We ran HISS on the (100) LaPdGeN surface in P4/nmm (5.9-Å-thick slab) (remark: doubtful: it includes the strain energy of another functional's geometry) and found that its surface formation energy is 1.16 J/m². When the (100) surface of HfSnSe2Te2 in C2/m (12.5 Å film) is calculated with r²SCAN (remark: doubtful: it includes the strain energy of another functional's geometry), the surface formation energy is -0.04 J/m². When the (010) IrCo2Cu2Al5 surface in C2/m (8.0-Å-thick slab) is calculated with SevenNet-0 (machine-learned potential), the surface formation energy is 1.45 J/m². When the (110) Ti4IrAu surface in P4/mmm (6.4-Å-thick slab) is calculated with HSE06 (remark: doubtful: it includes the strain energy of another functional's geometry), the surface formation energy is 2.24 J/m². We ran vdW-DF3-opt1 on the (110) RbKAuAs surface in Ama2 (12.1-Å-thick slab) (remark: doubtful: it includes the strain energy of another functional's geometry) and found that its surface formation energy is 0.60 J/m². We ran PBEsol on the (110) Fr2NaAsBr6 surface in Fm-3m (11.7-Å-thick slab) and found that its surface formation energy is 0.15 J/m². We ran PBEsol on the (11-20) surface of EuAl2Ge2 in P-3m1 (6.3 Å film) and found that its surface formation energy is 1.02 J/m². When the (100) InGa2P3 surface in C2/m (6.0-Å-thick slab) is calculated with r2SCAN+D3(BJ) (remark: doubtful: it includes the strain energy of another functional's geometry), the surface formation energy is 0.94 J/m². We ran PET-OMat-S (machine-learned potential) on the (001) Ba3Cu2Si4 surface in C2/m (8.7-Å-thick slab) and found that its surface formation energy is 0.71 J/m². We ran r²SCAN on the (010) MnCoAlB2 surface in Amm2 (5.8-Å-thick slab) and found that its surface formation energy is 3.12 J/m². When the (100) Zr6PdIn surface in I4/mmm (11.0-Å-thick slab) is calculated with HSE12s (remark: doubtful: it includes the strain energy of another functional's geometry), the surface formation energy is 1.63 J/m². When the (001) surface of Ba2P in Fd-3m (13.1 Å film) is calculated with r²SCAN, the surface formation energy is 0.33 J/m².